Task: estimate the DFT-r2SCAN result for V_Ga near the interface of an Al2O3 layer on the As-terminated In0.5Ga0.5As(001) surface (5.4 Å into the In0.5Ga0.5As from interface 2, the lower As-terminated (001) face of In0.5Ga0.5As against Al2O3, at a site bonded to 4 As) (remark: one site in one model; a metastable level in HSE06; the defect moves or rebonds away from this site; includes a wider rearrangement of the stack; the same calculation in HSE06 missed its lab check).
Answer: (0/-1) charge transition level above the VBM of In0.5Ga0.5As 0.11 eV